DFT results

At the PW91 level, the (111) surface of L12 ZrIr3 in Pm-3m (11.5 Å film) shows a near-Fermi-level density of states (DOS, window half-width ≈ 0.2 eV) of 1.026 states/eV per atom.
According to r2SCAN+D3(BJ)-ATM, a sheet of NbWS2Se2 in Cm (2 layers) has a near-Fermi-level density of states (DOS, window half-width ≈ 0.2 eV) of 0.484 states/eV per atom.